Simulation summary

At the HSE06 level, Cs5AgI4 [I4/mmm] shows a calculated band gap of 2.10 eV.

At the HSE06 level, NiFeCl6 [C2/m] shows a sizes of the largest moments within atomic spheres (Fe) of 4.08 μB, a sizes of the largest moments within atomic spheres (Ni) of 1.66 μB and a sizes of the largest moments within atomic spheres (Cl) of 0.36 μB.

At the r2SCAN level, Ba2Ag6Ga3 [#189] shows an interband ε2 (0.5 eV) of 71, an interband ε2 (0.75 eV) of 39, an interband ε2 (1 eV) of 37, an interband ε2 (1.25 eV) of 28, an interband ε2 (1.5 eV) of 22 and an interband ε2 (2 eV) of 19.

According to r2SCAN, ZrOSe [#198] has a nearest neighbours (Zr–O) of 2.12 Å and a nearest neighbours (Zr–Se) of 2.67 Å.